Simulation summary

With DFT (r2SCAN), we obtain for Hf6AuGa (Pm-3, No. 200) a mean Bader charge (Hf) of 0.65 e, a mean Bader charge (Au) of -2.35 e and a mean Bader charge (Ga) of -1.52 e. With DFT (r2SCAN), we obtain for Sc6Pd5Ge (Immm, No. 71) an absorption of a small sphere in water (400 to 700 nm) of 26 μm²/μm³ and an absorption of a small sphere in water (700 to 1350 nm) of 7.7 μm²/μm³. Calculations on ScAgZn14 (Amm2) with DFT (r2SCAN) yield a resistivity times mean free path along worst axis of 14.7 ×10⁻¹⁶ Ω m². Calculations on Ca2Co6P5 (I4/mmm, No. 139) with DFT (r2SCAN) yield a net magnetic moment of 0.00 μB per atom. Calculations on PdPt3Ag2 (P-3m1, No. 164) with DFT (r2SCAN) (remark: metallic, and in good metals electrons carry most of the heat) yield a bulk over shear modulus of 3.11, a longitudinal sound speed of 4.17 km/s, a transverse sound speed of 1.98 km/s, a mean sound speed of 2.23 km/s, a Debye temperature of 265 K and a minimum lattice thermal conductivity of 0.72 W/(m K). With DFT (r2SCAN), we obtain for Hf3N (P6322, No. 182) an electrons per atom (filled shells, Hf 5d) of 2.8, a band centre from the Fermi level (filled shells, Hf 5d) of -1.98 eV, an electrons per atom (filled shells, N 2p) of 4.1 and a band centre from the Fermi level (filled shells, N 2p) of -5.16 eV. With DFT (r2SCAN), we obtain for Ba2GaSn6 (Fm-3m) a volume of 31.2 Å³ per atom. Calculations on (O2)Zn2F5 (Cmmm, No. 65) with hybrid DFT (HSE06) yield a sizes of the largest moments within atomic spheres (O) of 0.29 μB. Calculations on CaAl2Si2O8 (CAS2) (P21, No. 4) with r²SCAN shifted to the HSE06 gap yield a refractive index at 589 nm (along a) of 1.55, a refractive index at 589 nm (along b) of 1.57 and a refractive index at 589 nm (along c) of 1.57. When CaAl2Si2O8 (P21) is measured, the refractive index is 1.578 (svyatoslavite, at 589 nm, middle principal value) and the refractive index is 1.552 (svyatoslavite, at 589 nm, least principal value). Calculations on Sc3ZnIn (Cmcm, No. 63) with DFT (r2SCAN) yield an elastic constant (C44) of 66.5 GPa, an elastic constant (C55) of 19.7 GPa and an elastic constant (C66) of 65.9 GPa. With DFT (r2SCAN), we obtain for Ba4Pu3MoO12 (Im-3m, No. 229) a calculated band gap with spin-orbit coupling of 0.27 eV. With r²SCAN shifted to the HSE06 gap + spin-orbit coupling, we obtain for ZnTe (zinc telluride) (P63mc, No. 186) a calculated onset above band gap of 0.10 eV, an onset of direct absorption at 10 per μm of 3.26 eV, a direct absorption at 589 nm of 0.60 per μm and an efficiency of an ideal solar cell 0.5 μm thick by direct absorption of 18.5 %. With r²SCAN+U, we obtain for CrV2O6 (C2/m, No. 12) a magnetisation of 0.49 T and a spin polarisation at Fermi level of 100 %. Calculations on Ac2PaPuN6 (P21/c) with DFT (r2SCAN) yield a mean Bader basin volume (Ac) of 22.0 Å³, a mean Bader basin volume (Pa) of 15.8 Å³, a mean Bader basin volume (Pu) of 13.7 Å³ and a mean Bader basin volume (N) of 14.2 Å³. With hybrid DFT (HSE06), we obtain for C10H8N2O2 (C2/c, No. 15) a calculated least direct gap of 3.70 eV and a calculated band gap with spin-orbit coupling of 3.69 eV. Calculations on KNaWF6 (P-31c, No. 163) with r²SCAN+U shifted to the HSE06 gap yield a refractive index at long wavelengths of 1.44, an electronic permittivity of 2.09, a refractive index at 589 nm of 1.46, a birefringence at long wavelengths of 0.017, a birefringence at 589 nm of 0.015 and an onset of direct absorption at 1 per μm of 6.12 eV. With r²SCAN+rVV10, we obtain for RbCaScCl6 (P-31c) a mean Bader charge (Rb) of 0.89 e, a mean Bader charge (Ca) of 1.60 e, a mean Bader charge (Sc) of 2.03 e and a mean Bader charge (Cl) of -0.75 e. With DFT (r2SCAN), we obtain for SrLaAgSi3 (Fmmm, No. 69) a formation energy of -0.64 eV per atom. With r²SCAN+rVV10, we obtain for BaEuI4 (C2/c, No. 15) an other spins edge below the valence band top of 2.41 eV and an other spins edge above the conduction band bottom of 0.36 eV. Calculations on Ba6Te5S (C2/m, No. 12) with hybrid DFT (HSE06) yield a calculated band gap of 2.33 eV. Calculations on PtTi3N2 (P63/mmc, No. 194) with hybrid DFT (HSE06) yield a calculated band gap with spin-orbit coupling of 0.00 eV. With DFT (r2SCAN), we obtain for La2RuPd (P4/mmm) a mean Bader basin volume (La) of 21.4 Å³, a mean Bader basin volume (Ru) of 25.3 Å³ and a mean Bader basin volume (Pd) of 25.9 Å³. Calculations on C16H10BrNO3 (P-1, No. 2) with r²SCAN+rVV10 yield a mean electron effective mass of 2.50 electron masses. Calculations on Y2MnCo (R3m, No. 160) with r²SCAN+rVV10 yield a volume of 23.2 Å³ per atom.